Simulation summary

| formula | symmetry | method | result | expt. |
|---|---|---|---|---|
| RaSrHf2O6 | P42/mcm, no. 132 | r2SCAN | crystallographic density Dx 8.79 g/cc; energy relative to the most stable decomposition products 24 meV per atom; cohesive energy Ec 6.89 eV atom⁻¹ | - |
| P4O9 | R-3, no. 148 | r2SCAN+D4 | formation enthalpy -2.03 eV atom⁻¹ | - |
| PbGeTe3 | P-31m, no. 162 | r2SCAN+rVV10 | formation enthalpy -0.17 eV atom⁻¹ | - |
| half-Heusler ZrRuTe | - | r2SCAN with spin-orbit coupling | r2SCAN spin splitting at the valence band maximum 2 meV; αR (VBM, r2SCAN) 0.08 eV Å; conduction-band-edge spin splitting calculated with r²SCAN 0.000 meV; Rashba parameter at the conduction band minimum (r2SCAN) 0.00 eV Å; valley splitting at the valence band maximum (r2SCAN) 0.000 meV | - |
| AgVF7 | P21/m, no. 11 | r2SCAN+U | net magnetization 0.02 Bohr magnetons per atom | - |
| ZrAuGa | F-43m, no. 216 | r2SCAN | V/N 20.5 A^3/atom | - |
| BiFeO3 | Pcca | r2SCAN+U | crystallographic density Dx 7.25 g/cc; energy relative to the most stable decomposition products 14 meV per atom | BiFeO3 (R3c): density = 8.37 g/cm³ |
| Na3CoFeO5 | C2 | r2SCAN | maximum local magnetic moment 2.72 μ_B; volume magnetization μ0M 0.00 T; energy gain of the FM state over the most stable alternative spin configuration -181 meV per magnetic atom | - |